[r²SCAN] monoclinic Y4Ru4Ga in C2/m: average distance from Ru to its 2 nearest neighbors = 2.444 angstrom